With rev-vdW-DF2, we obtain for atomic Si adsorbed on Ni-terminated δ-Ni2Si(100) (axes b < a < c) precovered with 3.8 SiCl per nm² (1.05 nm² of surface per periodic cell) (remark: this method missed its lab check on clean surfaces) an E_f (vs. SiH4(g), H2(g)) of -0.73 eV. Calculations on H_i in a-Sn-Zn-O (Sn:Zn = 1:2) (mean over 3 sites having 3 Zn around them, E_F set at the CBM, ½H2 as reference) with HSE06 (remark: a learned potential made the glass; not checked against measurements; some of its traps are shallow in r2SCAN, and may ionise in a larger cell) yield a defect formation energy for q = -1, with only the hydride counted at q = -1 of 1.08 eV.